Calculated properties

β-Si3N4 (space group P63/m), interstitial Au, charge 0, spin 1/2, about C3h symmetry, nucleus: N with 3 Si at 1.74 to 1.75 Å, 2.88 Å from the atom with the most spin, mean of 6 alike by hybrid DFT (HSE06) → principal ¹⁴N hyperfine value (smallest in size) 3.29 MHz, principal ¹⁴N hyperfine value (middle in size) 3.35 MHz, principal ¹⁴N hyperfine value (largest in size) 7.62 MHz, core-polarization part of the isotropic ¹⁴N hyperfine coupling -1.26 MHz